Crystal & Space group & experiment & Theory & Result \\
\hline
SmCoC₂ & Amm2, #38 & - & r²SCAN & number of electrons in occupied 5d states per Sm atom 2.0; samarium 5d band centre (filled states only, Fermi level at zero) -3.66 eV; number of electrons in occupied 3d states per Co atom 7.8; cobalt 3d band centre (filled states only, Fermi level at zero) -1.77 eV; number of electrons in occupied 2p states per C atom 3.2; carbon 2p band centre (filled states only, Fermi level at zero) -5.02 eV \\
hexagonal diamond Sn & P6₃/mmc, #194 & - & r²SCAN & C_abs/V of a small sphere in water (400–700 nm) 7.1 μm²/μm³; C_abs/V of a small sphere in water (700–1350 nm) 1.8 μm²/μm³ \\
RbPa(BO₃)₂ & C2/c, #15 & - & r²SCAN & calculated electronic band gap 3.52 eV \\
La₃Ni₄Ge₂Si₂ & Immm, #71 & - & r²SCAN & modulus of rigidity 39.7 GPa; modulus of elasticity in tension 106 GPa; Poisson's ratio 0.33; theoretical density 6.83 g cm⁻³; bulk modulus under hydrostatic loading 106 GPa; universal anisotropy index (5G_V/GR + KV/KR − 6) 0.28 \\
SrBi₃ & C2/m, #12 & - & r2SCAN+rVV10 & imaginary part of the dielectric constant due to interband transitions at 3 eV 13; imaginary part of the dielectric constant due to interband transitions at 5 eV 6.2 \\
Rb₂Mg(CO₃)₂ & R3̄m, #166 & - & r²SCAN & effective mass of electrons 1.40 m_e \\
BaPb₂Ti₂O₇ & R32, #155 & - & HSE & calculated smallest valence-to-conduction band separation at the same k-point 4.82 eV; calculated band gap with SOC 4.11 eV; calculated direct gap Eg,dir with spin-orbit coupling included 4.44 eV \\
ZrBi₂ & I4/mcm, #140 & - & r2SCAN+rVV10 & reflectance at a wavelength of 450 nm 56 %; reflectance at a wavelength of 550 nm 58 %; reflectance at a wavelength of 633 nm 58 %; reflectance at a wavelength of 650 nm 57 % \\
USb & Pm-3m & bulk modulus = 84 GPa (8-coordinate, high-pressure phase); USb (NaCl type, Fm-3m): density = 9.98 g/cm³ & r2SCAN+rVV10 & modulus of rigidity 34.5 GPa; modulus of elasticity in tension 91.5 GPa; Poisson's ratio 0.32; theoretical density 11.4 g cm⁻³; bulk modulus under hydrostatic loading 86.7 GPa; universal anisotropy index (5G_V/GR + KV/KR − 6) 0.00 \\
Sr2VMoO6 & I4/mmm & - & r2SCAN+U & electric field gradient Vzz at Sr -2.14 ×10²¹ V/m²; ηQ(Sr) 0.81; unsigned quadrupole coupling constant (QCC) of Sr 15.8 MHz; Sr NQR frequency ν_NQR (highest line) 2.49 MHz; electric field gradient Vzz at V -5.09 ×10²¹ V/m²; ηQ(V) 0.50 \\
Ba₂CaCu₂ & P4/mbm, #127 & - & r²SCAN & average volume per atom 33.7 Å³/atom \\
Ti₅Si₂As₂ & Cmce, #64 & - & r²SCAN & heat of formation -0.97 eV per atom \\
CaRh₃Sn₂ & P6/mmm, #191 & - & r²SCAN & wavelength of the reflectance dip 390 nm; reflectance at the dip 35 % \\
CaIn2Sn2 & Cmcm & - & r²SCAN & C_abs/V of a small sphere in water (400–700 nm) 8.5 μm²/μm³; C_abs/V of a small sphere in water (700–1350 nm) 2.0 μm²/μm³ \\
ZnNiPdO₄ & Imma, #74 & - & r2SCAN+U shifted to the HSE06 gap & calculated excess of the optical onset over the energy gap 0.78 eV; lowest photon energy with direct absorption coefficient α_dir ≥ 10 μm⁻¹ 2.90 eV; direct absorption coefficient at 589 nm 2.5 per μm; ideal solar cell efficiency for a 0.5 μm thick absorber with direct absorption only 12.8 % \\
Ta₃Al₂N & P4₁32, #213 & - & r²SCAN & C_abs/V of a small sphere in water (400–700 nm) 13 μm²/μm³; C_abs/V of a small sphere in water (700–1350 nm) 5.0 μm²/μm³ \\